CsCl-type MgY was studied in PET-OMAD-S (machine-learned potential), where its G_Hill equals 21.43 GPa, its polycrystalline Young's modulus (Hill) equals 54.71 GPa, its C11 equals 51.55 GPa, its C12 equals 35.35 GPa, its C44 equals 40.14 GPa and its isotropic Poisson ratio (VRH) equals 0.276. Experiment gives it a shear modulus of 26.8 GPa (Voigt average from measured stiffnesses), a C11 of 53.3 GPa, a C12 of 36.4 GPa and a C44 of 39 GPa.